First-principles data

Formula & Space group & System & Functional & Mean radial displacement of the defect's first coordination shell (positive outward) [Å] & Maximum atomic displacement in the host lattice [Å] \\
\hline
tin disulfide (SnS₂) & I4̄2d, no. 122 & neutral vacant Sn site, periodic cell with 30 atoms & DFT (PBE) & -0.769 & 1.148 \\
ordered Sn₀.₂Si₀.₈C & R3m, no. 160 & neutral vacant C site (site 4 of 5), periodic cell with 40 atoms & DFT (PBEsol) & -0.063 & 0.119 \\
corundum-type In2O3 & R-3c & neutral O vacancy, 30-atom cell & DFT (PBE) & -0.051 & 0.205 \\
scandium yttrium oxide Sc₄Y₂O₉ & R3, no. 146 & neutral vacant Y site (7-fold site), periodic cell with 60 atoms & r2SCAN meta-GGA & 0.239 & 0.709 \\